compound, system, theory, remark, thermochemical reaction threshold ΔE(0 K) [eV]
gas-phase dissociative ionization e⁻ + MoCpMe(CO) → MoMe(CO)⁺ + Cp + 2 e⁻, -, B2GP-PLYP-D3(BJ)//ωB97X-D3(BJ), not checked against measurements; a ground state's spin is unsure, 11.03
gas-phase dissociative ionization e⁻ + ZnCl(NEt2) → Zn(NEt2)⁺ + Cl + 2 e⁻, -, PBE0-D3(BJ)//ωB97X-D3(BJ), not checked against measurements, 11.57
gas-phase EI fragmentation pathway HfCl4(CO) + e⁻ → HfCl3(CO) + Cl⁺ + 2e⁻, -, PBE0-D3(BJ)//ωB97X-D3(BJ), not checked against measurements, 17.44
Cl atom loss on electron ionization of gaseous SnClI2 leaving a rearranged SnI2⁺ cation and 2 free electrons, -, r2SCAN-D4//ωB97X-D3(BJ), not checked against measurements, 10.92
gas-phase ion-pair formation e⁻ + NMe2Pr → nPr⁺ (rearranged) + NMe2⁻ + e⁻, "parent molecule: N,N-dimethylpropylamine", PBE0-D3(BJ)//ωB97X-D3(BJ), not checked against measurements, 9.92
the gas-phase ion-pair formation e⁻ + TiBr4 → TiBr3⁺ + Br⁻ + e⁻, -, B2GP-PLYP-D3(BJ)//ωB97X-D3(BJ), not checked against measurements, 8.61
the gas-phase dissociative electron attachment e⁻ + ZnMe(GeH3) → Zn(GeH3) + CH3⁻, -, B2GP-PLYP-D3(BJ)//ωB97X-D3(BJ), not checked against measurements, 2.97
gas-phase dissociative ionization e⁻ + TiCp(NH2) → TiCp + NH2⁺ + 2 e⁻, -, r2SCAN-D4//ωB97X-D3(BJ), not checked against measurements; a ground state's spin is unsure, 15.25
the gas-phase dissociative electron attachment e⁻ + WO2(OH)(OtBu) → WO2(OtBu)⁻ + OH, -, ωB97M-V//ωB97X-D3(BJ), not checked against measurements, 2.98
dissociation of an isolated GaF3(CO) molecule into GaF2(CO) and F⁻ upon capture of a free electron, -, PBE0-D3(BJ)//ωB97X-D3(BJ), not checked against measurements, 2.03
ionizing electron–HN3 collision producing N2 + NH⁺ + 2e in the gas phase, parent molecule: hydrazoic acid, B2GP-PLYP-D3(BJ)//ωB97X-D3(BJ), this method's mean absolute error is over its lab check's limit; a ground state's spin is unsure, 14.20
the gas-phase dissociative ionization e⁻ + Nb(O)H → NbH⁺ + O + 2 e⁻, -, B2GP-PLYP-D3(BJ)//ωB97X-D3(BJ), not checked against measurements, 14.78